According to revPBE, LaYTi2Se6 (space group Fm-3m) has a volume of 25 Å3/atom.
At the PBEsol level, Mg2TiSiO6 (space group R3) (+2.4% [11-20] uniaxial strain) (remark: doubtful) shows a harmonic average of the effective mass of holes over crystal directions of 2.886 m_e.
According to PBEsol, Ir2Cu3Al3 (space group C2/m) has a density of states N(E) averaged over approximately E_F ± 0.2 eV of 0.301 states/eV per atom.
At the PBE level, GeSi2N4 (space group Pm) (-3% uniaxial strain along [001], other dimensions held) shows a harmonic average of the effective mass of holes over crystal directions of 1.178 m_e, an E_strain of 11.79 meV/atom and a σ (uniaxial, tension positive) of -10.37 GPa.
According to PBE, Zr3Ag4Ge2 (space group P-62m) has an a of 6.942 angstrom, a lattice constant c of 4.066 angstrom, a theoretical density of 8.320 g/cm³, an average nearest-neighbor distance ⟨d_NN⟩ of 2.723 angstrom, a distance from germanium to the closest atom in its first coordination shell of 2.614 angstrom and a distance from Ge to its farthest first-shell neighbor of 2.910 angstrom.
According to rev-vdW-DF2, Ta4MoN4Cl4 (space group P3m1) has an a of 3.144 angstrom, a lattice constant c of 25.40 angstrom, a theoretical density of 7.770 g/cm³ and an average nearest-neighbor distance ⟨d_NN⟩ of 2.221 angstrom.
At the SevenNet-0 (machine-learned potential) level, ordered Si0.5Sn0.5 (space group Cm) shows a volume of 27 Å3/atom.
According to LDA, Sr3Co2Se5Cl2 (space group I4/mmm) (remark: doubtful: it includes the strain energy of another functional's geometry) has a formation enthalpy of -1.3 eV per atom.